LaPt2Sc2 (I4/mmm); r²SCAN; plasma frequency: 3.43 eV; rms Fermi velocity: 2.85 ×10⁵ m/s; resistivity times mean free path: 13.5 ×10⁻¹⁶ Ω m²; lowest plasma frequency: 3.19 eV; highest plasma frequency: 3.54 eV; resistivity times mean free path along best axis: 12.7 ×10⁻¹⁶ Ω m²
CeIIr (P-3m1); r2SCAN+rVV10; formation energy: -1.17 eV per atom
CuMgPd6 (P4/mmm); r²SCAN; shear modulus: 43.3 GPa; Young's modulus: 119 GPa; Poisson ratio: 0.38; density: 10.3 g/cm³; hydrostatic bulk modulus: 160 GPa; universal anisotropy index: 1.6
LiSr2CuAs2 (P-6m2); r2SCAN + spin-orbit coupling; valence spin splitting: 0.00 meV; conduction spin splitting: 0.00 meV